First-principles data

tetragonal Ba1 Cr1 H7 Ru1 [P4$_2$/mmc, No. 131] | DFT-r2SCAN | cell volume per atom 11.2 Å^3/atom
tetragonal Pd7 Rh1 S4 Se4 [P$\bar{4}$, No. 81] | DFT-r2SCAN | K$_0$ 114 GPa